Computed values

GLLB-SC gives RhSbSe (P2_13, no. 198) a calculated band gap in GLLB-SC of 0.91 eV.